Computed values

| Compound | Space group | System | Method | E_form [eV] |
|---|---|---|---|---|
| ordered Hg0.125Zn0.875Se0.125Te0.875 | Pm, no. 6 | neutral point defect Va_Zn (site 2 of 7), 32-atom cell, chemical potentials of the pure elements | PET-OMat-S (machine-learned potential) | 2.01 |